Simulation summary

Task: estimate the harmonic transition-state theory on optB88-vdW//rev-vdW-DF2 result for the reaction MoH2Cp2* + O* → MoH2(Cp)* + cyclo[CH(O)CHCHCHCH]* on Mo(321) (remark: the same calculation in rev-vdW-DF2 missed its lab check on barriers; only an estimate, as no saddle converged).
Answer: log10 k_fwd (s⁻¹ per site, unit coverages) at 200 °C -12.1, log10 k_fwd (s⁻¹ per site, unit coverages) at 300 °C -7.7, log10 k_fwd (s⁻¹ per site, unit coverages) at 400 °C -4.7 and 300 °C reverse rate constant per site at unit coverages, log10(k/s⁻¹) -3.2